[r²SCAN] PdNi2Al3 [P4/mmm], (101) surface, 13.8 Å film: work function φ = 4.40 eV
[rev-vdW-DF2] monoclinic WMo2ReS8 [Cm, #8], sheet, 1-layer slab: work function φ = 4.28 eV
[r2SCAN+SOC] orthorhombic Nb5Ru6Pt(001) [Immm, #71], 12.7 Å slab: work function φ = 4.57 eV
[HSE06] tetragonal BaNiRuGe2(100) [I-4m2, #119], 6.1 Å slab (remark: doubtful): work function φ = 3.30 eV
[HSE06] tetragonal Ag4Cu(110) [P4/mmm, #123], 6.1 Å slab: work function φ = 4.20 eV
[HISS] rhombohedral ordered BaPd3Ga0.5Al0.5(11-20) [R-3, #148], 10.0 Å slab: work function φ = 3.51 eV
[r2SCAN+D3(BJ)] rhombohedral La5NS4(100) [R-3m, #166], 13.6 Å slab: work function φ = 3.47 eV
[r²SCAN] trigonal CoAuIn(11-20) [P3m1, #156], 6.7 Å slab: work function φ = 4.46 eV
[HISS] Zr2TaMoC4 [R3m], (11-20) surface, 8.0 Å film: work function φ = 3.56 eV
[TASK] Y8RuCu2, (110) film, about 10 Å thick (on the ordered crystal's own axes): work function φ = 2.57 eV
[BEEF-vdW] tetragonal Mn2Ga5(100) [P4/mbm, #127], 13.0 Å slab: work function φ = 4.32 eV
[PBEsol] CuAl2-type Ta2Ni(100) [I4/mcm, #140], 9.2 Å slab: work function φ = 3.85 eV
[PBEsol] tetragonal Ba2Bi(100) [I4/mmm, #139], 10.4 Å slab: work function φ = 2.16 eV
[optB86b-vdW] cubic MgScZrIr(110) [F-43m, #216], 18.8 Å slab (remark: doubtful: the cells may differ in a second way, such as a distortion that only some of them made, so their differences needn't come from the stated change): work function φ = 3.21 eV
[HSE06] rhombohedral Y2PtTe(11-20) [R3m, #160], 8.3 Å slab: work function φ = 3.32 eV
[r2SCAN+SOC] epsilon1-Cu3Ge [Pmmn], (001) surface, 13.5 Å film: work function φ = 4.60 eV [experiment: Cu3Ge (Pmmn): work function = 4.47 eV (epitaxial film on sapphire, average value, Kelvin probe force microscopy)]